When the reaction HfF₄* + SiI₃* → HfF₃* + SiFI₃* on Si-terminated HfSi(210) (axes b < c < a) is calculated with harmonic transition-state theory on optB88-vdW//rev-vdW-DF2 (remark: the same calculation in rev-vdW-DF2 missed its lab check on barriers; an adsorbate has partly split; close to its periodic image, so may depend on the cell's size; a much lower path may exist; only an estimate, as no saddle converged; further bonds break past the saddle), the log10 k_fwd (s⁻¹ per site, unit coverages) at 200 °C is -13.9, the log10 k_fwd (s⁻¹ per site, unit coverages) at 300 °C is -9.2, the log10 k_fwd (s⁻¹ per site, unit coverages) at 400 °C is -5.9 and the common logarithm of the rate constant of the back reaction in s⁻¹ per site, at 300 °C and unit coverages is -1.2.
We ran harmonic transition-state theory on optB88-vdW//rev-vdW-DF2 on the surface reaction C5H5* + O* → cyclo[CCHCHCHCH]* + OH* over Rh(100) (remark: the same calculation in rev-vdW-DF2 missed its lab check on barriers) and found that its log10 k_fwd (s⁻¹ per site, unit coverages) at 200 °C is -0.7, its log10 k_fwd (s⁻¹ per site, unit coverages) at 300 °C is 1.5, its log10 k_fwd (s⁻¹ per site, unit coverages) at 400 °C is 3.1 and its common logarithm of the rate constant of the back reaction in s⁻¹ per site, at 300 °C and unit coverages is 8.6.
When the reaction MoH2(EtCp)2* → MoH(EtCp)2* + H* on Mo(110) precovered with 9.1 CO per nm² (1.75 nm² cell) is calculated with harmonic transition-state theory on optB88-vdW//rev-vdW-DF2 (remark: the same calculation in rev-vdW-DF2 missed its lab check on clean surfaces' barriers; an adsorbate's ring lies on the surface, and has nearly left its metal; an adsorbed state may be short-lived; may be too fast, as any rise to the separated fragments isn't counted), the log10(k_1/s⁻¹), forward step, T = 200 °C is 9.9, the log10(k_1/s⁻¹), forward step, T = 300 °C is 10.5 and the log10(k_1/s⁻¹), forward step, T = 400 °C is 10.9.
We ran harmonic transition-state theory on optB88-vdW//rev-vdW-DF2 on the reaction PtF₄* → PtF₃* + F* on Si-terminated PtSi(011) (axes b < a < c) precovered with 12.7 Pt per nm² (1.58 nm² cell) (remark: the same calculation in rev-vdW-DF2 missed its lab check on clean surfaces' barriers; the surface itself rearranges; the layer rearranges into a lower form than its reference; an adsorbed state may be short-lived; the layer has a lower arrangement that the search missed; counts from the reactant's rearranged layer; the top may be too high, as its layer is in a higher form than the reactant's; the layer is metastable) and found that its log10(k_1/s⁻¹), forward step, T = 200 °C is 13.0, its log10(k_1/s⁻¹), forward step, T = 300 °C is 13.1 and its log10(k_1/s⁻¹), forward step, T = 400 °C is 13.1.
When dissociation of adsorbed Al(C₂H₅)₂ into adsorbed Al(C₂H₅) and C₂H₅ on the (101) surface of θ-CuAl₂, Al/Cu-terminated is calculated with harmonic transition-state theory on r2SCAN+rVV10//rev-vdW-DF2 (remark: the same calculation in rev-vdW-DF2 missed its lab check on barriers), the log10(k_1/s⁻¹), forward step, T = 200 °C is 9.7, the log10(k_1/s⁻¹), forward step, T = 300 °C is 10.1, the log10(k_1/s⁻¹), forward step, T = 400 °C is 10.4 and the common logarithm of the rate constant of the back reaction in s⁻¹ per site, at 300 °C and unit coverages is 7.2.
When the surface reaction ZrF₃* → ZrF₂* + F* on aluminum-terminated D023-ZrAl₃(110) is calculated with harmonic transition-state theory on r2SCAN+rVV10//rev-vdW-DF2 (remark: the same calculation in rev-vdW-DF2 missed its lab check on barriers), the log10(k_1/s⁻¹), forward step, T = 200 °C is 4.6, the log10(k_1/s⁻¹), forward step, T = 300 °C is 6.1, the log10(k_1/s⁻¹), forward step, T = 400 °C is 7.1 and the common logarithm of the rate constant of the back reaction in s⁻¹ per site, at 300 °C and unit coverages is 5.8.
We ran harmonic transition-state theory on optB88-vdW//rev-vdW-DF2 on the CH₃CH₂I* → C₂H₅* + I* step on the (0001) facet of Ru precovered with 1.3 DMPD per nm² (1.59 nm² cell, dmpd: 2,4-dimethylpentadienyl) (remark: the same calculation in rev-vdW-DF2 missed its lab check on clean surfaces' barriers; further bonds break past the saddle) and found that its log10(k_1/s⁻¹), forward step, T = 200 °C is 11.9, its log10(k_1/s⁻¹), forward step, T = 300 °C is 12.1, its log10(k_1/s⁻¹), forward step, T = 400 °C is 12.2 and its common logarithm of the rate constant of the back reaction in s⁻¹ per site, at 300 °C and unit coverages is -0.5.
When the reaction Al(Me-amd)(CH3)2* → Al(Me-amd)(CH3)* + CH3* on Al-terminated NiAl(100) (Me-amd: N,N'-dimethylacetamidinate) is calculated with harmonic transition-state theory on optB88-vdW//rev-vdW-DF2 (remark: the same calculation in rev-vdW-DF2 missed its lab check on barriers; close to its periodic image, so may depend on the cell's size), the log10(k_1/s⁻¹), forward step, T = 200 °C is 7.9, the log10(k_1/s⁻¹), forward step, T = 300 °C is 8.9, the log10(k_1/s⁻¹), forward step, T = 400 °C is 9.5, the common logarithm of the rate constant of the back reaction in s⁻¹ per site, at 300 °C and unit coverages is 2.5 and the log₁₀ of the surface reaction probability per collision from the gas phase at 300 °C is 0.0.